Relaxed structures from a DFT study of Tc on Ga's site in GaP (F-43m)

They can include metastable forms, forms that only their symmetry keeps from distorting, and reference structures, such as a clean host or a free molecule. Many lattices were held, and may come from another functional. Learned potentials proposed many of the starting structures, and made any amorphous part.

A supercell with the defect (107 Ga, 108 P and 1 Tc atoms), relaxed in r2SCAN:
216
Lattice="0 0 16.3558 0 16.3559 0 -16.3559 0 0" pbc="T T T"
Tc -16.353 -0.001 0.005
Ga -10.905 0 0
Ga -5.451 0 0
Ga -8.178 2.726 0
Ga -2.721 2.721 0.005
Ga -5.449 5.449 0.001
Ga 0 5.451 0
Ga -13.63 8.178 0
Ga -8.178 8.178 0
Ga -2.726 8.178 0
Ga -10.906 10.906 0.001
Ga 0 10.905 0
Ga -13.636 13.635 0.004
Ga -8.178 13.63 0
P -15.031 1.323 1.324
P -1.323 15.033 1.323
P -9.541 1.363 1.363
P -4.091 1.365 1.364
P -12.272 4.084 1.363
P -6.815 4.089 1.363
P -1.364 4.091 1.364
P -14.993 6.815 1.362
P -9.542 6.813 1.362
P -4.089 6.815 1.363
P -12.267 9.541 1.363
P -6.813 9.543 1.362
P -1.363 9.541 1.362
P -14.992 12.265 1.364
P -9.541 12.267 1.363
P -4.084 12.272 1.363
P -12.265 14.992 1.363
P -6.815 14.993 1.363
Ga -8.178 0 2.726
Ga -2.721 0.005 2.72
Ga -10.905 2.725 2.725
Ga -5.452 2.726 2.726
Ga -0.006 2.72 2.72
Ga -13.631 5.451 2.725
Ga -8.178 5.452 2.725
Ga -2.726 5.452 2.726
Ga -10.904 8.178 2.725
Ga -5.452 8.178 2.725
Ga 0 8.178 2.726
Ga -13.63 10.904 2.726
Ga -8.178 10.904 2.725
Ga -2.725 10.905 2.724
Ga -16.351 13.634 2.722
Ga -10.904 13.63 2.726
Ga -5.451 13.631 2.725
Ga -13.633 16.351 2.722
P -12.271 1.363 4.085
P -6.815 1.363 4.089
P -1.364 1.363 4.091
P -14.993 4.084 4.083
P -9.542 4.088 4.088
P -4.089 4.089 4.089
P -12.268 6.814 4.088
P -6.815 6.815 4.089
P -1.363 6.815 4.089
P -14.993 9.541 4.089
P -9.541 9.541 4.089
P -4.088 9.542 4.088
P -12.267 12.267 4.089
P -6.814 12.268 4.088
P -1.363 12.271 4.084
P -14.992 14.992 4.091
P -9.541 14.993 4.089
P -4.084 14.993 4.084
Ga -10.906 -0.001 5.45
Ga -5.449 0.002 5.45
Ga -0.002 5.449 5.449
Ga 0.001 10.906 5.45
Ga 0 0 5.451
Ga -13.631 2.725 5.451
Ga -8.179 2.725 5.452
Ga -2.726 2.726 5.452
Ga -10.904 5.452 5.451
Ga -5.452 5.452 5.452
Ga -13.63 8.178 5.451
Ga -8.178 8.178 5.452
Ga -2.725 8.178 5.452
Ga -10.904 10.904 5.451
Ga -5.452 10.904 5.452
Ga -13.63 13.63 5.452
Ga -8.178 13.63 5.452
Ga -2.725 13.631 5.451
P -14.993 1.363 6.815
P -9.542 1.362 6.814
P -4.089 1.363 6.815
P -12.268 4.088 6.814
P -6.815 4.088 6.815
P -1.363 4.089 6.815
P -14.993 6.813 6.813
P -9.541 6.815 6.815
P -4.089 6.815 6.815
P -12.267 9.541 6.815
P -6.815 9.541 6.815
P -1.362 9.542 6.813
P -14.993 12.267 6.815
P -9.541 12.267 6.815
P -4.088 12.268 6.814
P -12.267 14.993 6.815
P -6.813 14.993 6.813
P -1.363 14.993 6.815
Ga -13.63 0 8.178
Ga -8.178 0 8.178
Ga -2.726 0 8.178
Ga -10.904 2.725 8.177
Ga -5.452 2.725 8.179
Ga 0 2.726 8.178
Ga -13.63 5.452 8.178
Ga -8.178 5.452 8.178
Ga -2.725 5.452 8.179
Ga -10.904 8.178 8.178
Ga -5.452 8.178 8.178
Ga 0 8.178 8.178
Ga -13.63 10.904 8.178
Ga -8.178 10.904 8.178
Ga -2.725 10.904 8.177
Ga -10.904 13.63 8.178
Ga -5.452 13.63 8.178
Ga 0 13.63 8.178
P -12.267 1.363 9.541
P -6.813 1.362 9.543
P -1.363 1.363 9.541
P -14.993 4.089 9.541
P -9.54 4.088 9.541
P -4.088 4.088 9.542
P -12.267 6.815 9.541
P -6.815 6.815 9.541
P -1.362 6.813 9.543
P -14.993 9.543 9.542
P -9.541 9.541 9.541
P -4.088 9.541 9.541
P -12.268 12.268 9.542
P -6.815 12.267 9.541
P -1.363 12.267 9.541
P -14.993 14.993 9.541
P -9.543 14.993 9.543
P -4.089 14.993 9.541
Ga -10.906 0.002 10.906
Ga -5.449 -0.001 10.907
Ga 0 0 10.905
Ga -13.63 2.726 10.904
Ga -8.177 2.725 10.904
Ga -2.725 2.725 10.905
Ga 0.001 5.449 10.907
Ga -10.904 5.452 10.904
Ga -5.451 5.451 10.904
Ga -13.63 8.178 10.904
Ga -8.178 8.178 10.904
Ga -2.725 8.177 10.904
Ga -10.904 10.904 10.904
Ga -5.452 10.904 10.904
Ga -0.002 10.906 10.906
Ga -13.631 13.631 10.905
Ga -8.178 13.631 10.904
Ga -2.726 13.63 10.904
P -14.993 1.364 12.265
P -9.54 1.363 12.267
P -4.082 1.362 12.273
P -12.267 4.089 12.267
P -6.813 4.088 12.268
P -1.362 4.083 12.273
P -14.993 6.815 12.267
P -9.541 6.815 12.267
P -4.088 6.814 12.268
P -12.268 9.542 12.268
P -6.815 9.541 12.267
P -1.363 9.541 12.267
P -14.993 12.272 12.272
P -9.542 12.268 12.268
P -4.089 12.267 12.267
P -12.272 14.993 12.272
P -6.815 14.993 12.267
P -1.364 14.992 12.265
Ga -13.636 0.005 13.635
Ga -8.178 0 13.63
Ga -16.351 2.72 13.636
Ga -10.903 2.726 13.629
Ga -5.45 2.724 13.631
Ga -13.629 5.452 13.629
Ga -8.177 5.452 13.63
Ga -2.724 5.451 13.631
Ga -10.904 8.179 13.63
Ga -5.452 8.177 13.63
Ga 0 8.178 13.63
Ga -13.631 10.905 13.631
Ga -8.178 10.904 13.63
Ga -2.726 10.903 13.629
Ga -10.905 13.631 13.631
Ga -5.452 13.63 13.63
Ga -0.005 13.635 13.635
Ga -2.719 16.351 13.637
P -1.32 1.322 15.037
P -12.264 1.364 14.992
P -6.815 1.363 14.993
P -14.991 4.091 14.991
P -9.541 4.089 14.993
P -4.084 4.084 14.993
P -12.267 6.815 14.993
P -6.813 6.813 14.994
P -1.362 6.815 14.993
P -14.993 9.541 14.993
P -9.542 9.542 14.994
P -4.089 9.541 14.993
P -12.272 12.272 14.993
P -6.815 12.267 14.993
P -1.364 12.264 14.992
P -15.035 15.034 15.034
P -9.541 14.993 14.993
P -4.091 14.992 14.992
Ga -13.635 2.721 16.35
Ga -10.906 5.449 16.354
Ga -5.449 10.907 16.354
Ga -2.72 13.635 16.35
